crystal  space group  theory  volume [Å³ per atom]
HgPbSSe  P6_3mc  DFT (PBEsol)  31.0
PbWF6  P312  SCAN+rVV10  16.1
NbP  Cmcm  r²SCAN+SOC  15.5
AlInSi2S6  Cm  MACE-MPA-0+D3(BJ) (machine-learned potential)  21.0